1L-ZrS3/1L-GeH
functional: r2SCAN+rVV10 with HSE06 band edges
remark: unreliable, as it has next to no gap
conduction band offset of ZrS3 with respect to GeH: -1.417 eV

a-ZrO2 with a crystalline Al3Re overlayer
functional: r2SCAN meta-GGA
remark: a learned potential made the glass
work function Φ of the detached electrode: 4.286 eV
unrelaxed interfacial separation energy per unit area: 2.644 J m-2

Al(100)–arsenene monolayer interface
functional: r2SCAN+rVV10
unrelaxed separation energy per unit area: 0.444 J m-2
vertical distance between the monolayer and the surface: 2.624 Å
WF of the contact: 4.467 eV
shift of the vacuum level caused by the 2D overlayer: -0.026 eV

Dy2O3(110) contacted by NbB(001)
functional: r2SCAN+rVV10 with HSE06 band edges
remark: this method failed a lab check: a barrier's change between two metals on one substrate; 4f levels left out
electron Schottky barrier: 1.51 eV
hole Schottky barrier: 3.98 eV